First-principles data

crystal  system  functional  remark  result
oxygen vacancy near the Al2O3/Al0.25Ga0.75N(0001) interface  amorphous Al2O3 on Al0.25Ga0.75N(0001) (Ga face), interface no. 1, 3.6 Å from the interface into the Al2O3, site with 3 Al nearest neighbours  TASK  one site in one model; includes a wider rearrangement of the stack; not converged with the cell's size; a lower structure may be missing; the same calculation in HSE06 missed its lab check  ε(+2/0) − E_VBM, Al0.25Ga0.75N 2.69 eV
V_N near the Si3N4/Al0.25Ga0.75N interface on the polar faces of Al0.25Ga0.75N  amorphous Si3N4 on Al0.25Ga0.75N(000-1) (N face), interface no. 2, 3.7 Å from the interface into the Si3N4, site with 3 Si nearest neighbours  HISS  one site in one model; a metastable level in HSE06; the glass itself may hold the carrier; includes a wider rearrangement of the stack; the defect moves or rebonds away from this site; not converged with the cell's size; the same calculation in HSE06 missed its lab check  ε(+3/+2) − E_VBM, Al0.25Ga0.75N 3.86 eV
dangling bond on an N atom bonded to two Ga and one Al, near SiO2/polar-Al0.25Ga0.75N interfaces  depth 1.1 Å in the Al0.25Ga0.75N, N-polar (000-1) face against SiO2, interface 2  HSE06  one site in one model; this method failed its lab check on Si and SiC  ε(0/-1) − E_VBM, Al0.25Ga0.75N 1.75 eV